## amorphous InGaZnO4, O atom (bonded to 3 In and 1 Zn; 3.51 Å from the defect) at an O vacancy (charge 0; the missing O was bonded to 2 In and 1 Zn; nearest metals In at 1.8 Å, In at 1.8 Å, Zn at 2.9 Å, Zn at 3.4 Å and Ga at 3.6 Å)
HSE06 on r2SCAN geometries results
remark: such values missed their lab check; a learned potential made the glass
¹⁷O quadrupole coupling C_Q (eQV_zz/h): 1.27 MHz

## alpha-quartz SiO2, Pt at an interstitial site, minimum-energy configuration at every charge state
DFT (r2SCAN) results
remark: not checked against measurements
relaxation volume of the defect with charge +2, electron chemical potential at the VBM: 13.0 Å3
relaxation volume at charge +2, Fermi level at the bottom of the conduction band: 42.8 Å3
gradient of formation energy against tensile biaxial strain, (001) plane, charge +2, p-type limit (EF at VBM): -71 meV/%
rate of change of the formation energy with uniaxial-stress tensile strain along [100], q = +2, Fermi energy at the valence band edge, lowest value over orientations: -65 meV/%
maximum strain derivative of the defect formation energy over orientations, uniaxial tension along [100], charge state +2, Fermi level at the VBM: -8 meV/%